First-principles data

Ca1 Ru2 Ta1 (space group #123)
functional: r2SCAN
color coordinate L*: 75
a* value: -2
CIELAB b*: -3
CIE 1976 a,b chroma: 4

Mn4InC2As (space group P-6m2)
functional: r2SCAN
color coordinate L*: 78
a* value: 2
CIELAB b*: 1
CIE 1976 a,b chroma: 2